Simulation summary

monoclinic fergusonite-type HoNbO$_{4}$ was studied in DFT (r2SCAN), where its E(VB) − E(VB−1) equals 0.09 eV. Ba$_{2}$Ni(BO$_{3}$)$_{2}$ (R$\bar{3}$m) was studied in r2SCAN+U, where its O 2p orbital occupancy per atom equals 5.1 and its occupied O 2p band center relative to the valence band maximum equals -2.52 eV. Within DFT (r2SCAN), V$_{6}$FeAl (Pm$\bar{3}$) is found to have an on-site magnetic moment m_V of 0.29 μB and an on-site magnetic moment m_Fe of -1.81 μB. TiFeRhSi (F$\bar{4}$3m) was studied in DFT (r2SCAN), where its volume per atom equals 12.8 Å³ per atom. Cd$_{2}$GeI$_{6}$ (R$\bar{3}$m) was studied in r2SCAN+rVV10, where its EFG V$_{zz}$ (Cd) equals -0.071 ×10²¹ V/m², its (V$_{xx}$ − V$_{yy}$)/V$_{zz}$ at the Cd site equals 0.00, its EFG V$_{zz}$ (Ge) equals 0.40 ×10²¹ V/m², its (V$_{xx}$ − V$_{yy}$)/V$_{zz}$ at the Ge site equals 0.00, its absolute value of the nuclear quadrupole coupling constant of germanium equals 1.89 MHz and its highest-frequency Ge NQR line equals 0.315 MHz. Within r2SCAN+rVV10, K$_{3}$GaTe$_{3}$ (P2$_{1}$/c) is found to have a NN Ga–Te separation of 2.59 Å and a NN K–Te separation of 3.43 Å. Y$_{2}$MgPt$_{3}$Ga$_{4}$ (P$\bar{4}$m2) was studied in DFT (r2SCAN), where its yttrium 4d density of states at the Fermi energy per eV per yttrium atom equals 0.81, its platinum 5d density of states at the Fermi energy per eV per platinum atom equals 0.28, its gallium 4s density of states at the Fermi energy per eV per gallium atom equals 0.038 and its gallium 4p density of states at the Fermi energy per eV per gallium atom equals 0.51. Within DFT (r2SCAN), MnCu$_{3}$ (Pm$\bar{3}$m) is found to have an absorptive part of the interband relative permittivity at 3 eV of 15 and an absorptive part of the interband relative permittivity at 5 eV of 6.0. Within r2SCAN+rVV10, Ba$_{2}$AlNpTe$_{5}$ (Cmc2$_{1}$) is found to have a mean atoms-in-molecules (AIM) charge on Ba of 1.41 e, a mean atoms-in-molecules (AIM) charge on Al of 1.92 e, a mean atoms-in-molecules (AIM) charge on Np of 1.65 e and a mean atoms-in-molecules (AIM) charge on Te of -1.28 e. Within r2SCAN+rVV10, KNaTlI$_{3}$ (P2$_{1}$/m) is found to have a volume per atom of 39.9 Å³ per atom. Within DFT (r2SCAN), Y$_{2}$MgSn (P4/mmm) is found to have a mean atoms-in-molecules (AIM) charge on Y of 1.11 e, a mean atoms-in-molecules (AIM) charge on Mg of 0.19 e and a mean atoms-in-molecules (AIM) charge on Sn of -2.41 e. Mg2Pt4CuSi3 (P-4m2) was studied in DFT (r2SCAN), where its perceptual lightness L* equals 83, its CIELAB a* equals -2, its CIE b* equals 10 and its chroma C* equals 10.